PBEsol run on CsFeI3 [C2/m] finished: crystallographic density D_x = 4.664 g/cm^3, average nearest-neighbor distance = 2.814 Å, lattice parameter along the a axis = 13.24 Å, cell parameter along the b axis = 9.421 Å, c lattice constant = 6.544 Å, lattice angle β of the conventional cell = 96.56 °